DFT results

At the PET-OMat-S (machine-learned potential) level, PbSnSSe (R3m) shows a bulk modulus of 38 GPa. According to PET-OMat-S (machine-learned potential), WMoN2 (P63/mmc) has a bulk modulus of 369 GPa. At the MACE-MPA-0 (machine-learned potential) level, AlGa3PAs2Sb (Cm) shows a bulk modulus of 63 GPa. According to DFT-PBEsol, Hg5STe4 (Imm2) has a bulk modulus of 44 GPa. According to DFT-PBEsol, ScInAlN3 (P3m1) has a bulk modulus of 213 GPa. At the MACE-MPA-0 (machine-learned potential) level, Li2NbBiO6 (R3) shows a bulk modulus of 75 GPa. According to DFT-PBE, Ga4ScAlN6 (Cm) has a bulk modulus of 167 GPa. According to PET-OMat-S (machine-learned potential), Ga2Al3As3Sb2 (R3m) has a bulk modulus of 54 GPa.